We ran r2SCAN+rVV10 on CO2 adsorbed on Si(111), with one Cl on each top Si atom (coverage 0.87 per nm², intact) and found that its surface deformation energy is 0.00 eV, its E(adsorbate in adsorbed geometry) − E(relaxed free adsorbate) is 0.00 eV, its interaction term of the adsorption energy, with adsorbate and surface in their deformed geometries is -0.15 eV, its E_ads,nl (nonlocal dispersion part of the adsorption energy) is -0.10 eV, its adsorption ΔZPE is 0.01 eV and its highest harmonic vibrational frequency of the adsorbate is 2407 cm^-1.